| Crystal | Case | Theory | Remark | Energy of the conduction valley at K relative to the valley between Γ and K (undoped host) [eV] |
|---|---|---|---|---|
| 2H-MoS$_2$:Nb (P63/mmc, 12.5% Mo-site substitution, [Nb] = 2.3×10²¹ cm⁻³) | periodically doped bulk layered solid, neutral dopants, cell held at the pristine r2SCAN+rVV10 size and shape, no spin-orbit interaction | TASK on r2SCAN+rVV10 geometries | not checked against measurements | -0.072 |